Calculated properties

| Compound | System | Method | Remark | Energy released per atom when isolated adatoms aggregate into the cluster (positive if exothermic) [eV] | Energy cost of splitting off one atom as an isolated adatom [eV] |
|---|---|---|---|---|---|
| 3-atom Pd cluster on α-cristobalite SiO$_2$(101) at 4.9 F nm⁻² | lowest-energy structure found, unreacted with the surface | r2SCAN+rVV10 | this method missed its lab check; an atom lies within the surface | 0.75 | 1.55 |